DFT results

AbBcA BaCcB-stacked bilayer In2S3 (α-In2Se3 structure) with the tetrahedral sides facing outward, compressed along the stacking direction at 2 GPa, stacking written bottom first, anions in caps / rev-vdW-DF2 (remark: not checked against measurements; a layer's own planes slip at some shifts, so it may keep its form only by symmetry) / calculated band gap 0.71 eV
holmium-doped tetragonal HfO2 (space group P42/nmc) with Ho on 12.5% of its cation sites and compensating vacancies on 3.12% of its O sites, zero stress, one Hf28Ho4O62 special quasirandom structure (SQS) / HSE06 on r²SCAN+rVV10 geometries (remark: not checked against measurements; the tetragonal cell is distorted, and is tetragonal only on average; 4f levels left out) / calculated band gap (counting any defect levels) 6.01 eV